compound & space group & theory & electronic DOS in a window of about ±0.4 eV centered on the Fermi energy [states/eV per atom] \\
\hline
HfPt6Cu & No. 123 & r2SCAN & 0.750 \\